PBEsol predicts that Co8Ni (space group I4/mmm, No. 139) has a total magnetic moment per atom of 1.5 μB per atom.
PBEsol predicts that Fe2Pt3Co7 (space group C2/m) has a total magnetic moment per atom of 1.5 μB per atom.
HSE06 predicts that TiMnIrPt (space group Pmmm, No. 47) has a total magnetic moment per atom of 0.9 μB per atom.
r2SCAN+rVV10 gives OsS2Br12 (space group C2/m, No. 12) (lattice parameters set to OsSe2Br12 values) a total magnetic moment per atom of 0.1 μB per atom.
HSE06 gives ErPdAs2 (space group P4/nmm, No. 129) (remark: not the ground state) a total magnetic moment per atom of 0.6 μB per atom.
PBEsol gives Ir3Co4 (space group R3m, No. 160) (+2% [1-100] uniaxial strain, lateral dimensions fixed) a total magnetic moment per atom of 1.0 μB per atom.
PBEsol gives CoPd2Cu4 (space group R3m, No. 160) (lattice parameters set to CoPd2Ni4 values) a total magnetic moment per atom of 0.3 μB per atom.
WC predicts that FeCo2Ni (space group P4/mmm, No. 123) has a total magnetic moment per atom of 1.6 μB per atom.